compound & case & method & remark & result \\
\hline
amorphous In-Ga-Zn oxide (In:Ga:Zn = 2:3:1) & In atom (with a share of the trapped electrons; neighbours O at 2.16, 2.21, 2.22, 2.30 and 2.38 Å; nearest metal Ga at 2.72 Å; 2.41 Å from the defect) at an O vacancy (charge 0; the missing O was bonded to 2 In and 1 Ga; nearest metals Ga at 1.5 Å, In at 2.4 Å, In at 2.5 Å, Zn at 2.9 Å and Ga at 2.9 Å) & LAK on r2SCAN geometries & such values missed their lab check, which had only other elements; a learned potential made the glass & nuclear quadrupole interaction constant C_Q(¹¹⁵In) 246 MHz; electric field gradient asymmetry parameter 0.35 \\
amorphous In-Ga-O with In:Ga = 1:1 & In atom (bonded to 4 O; to 5 O without the defect; 2.55 Å from the defect) at an O vacancy holding one H (charge +1; as H on metal; the missing O was bonded to 3 In and 1 Ga; nearest metals In at 2.0 Å, In at 2.1 Å, Ga at 2.4 Å, In at 2.6 Å and In at 3.8 Å) & LAK on r2SCAN geometries & such values missed their lab check, which had only other elements; a learned potential made the glass & nuclear quadrupole interaction constant C_Q(¹¹⁵In) 237 MHz \\